{"formula": "PtCu2Er2Ba3O10", "sg": "C2/m", "xc": "r2SCAN+U", "Néel temperature excluding 4f moments [K]": 8.0, "TMF (4f moments excluded) [K]": 13, "θCW without 4f moments [K]": -11, "width of the magnon spectrum [meV]": 7.0, "fastest spin-wave speed [km/s]": 4.3, "lowest magnon velocity [km/s]": 1.8}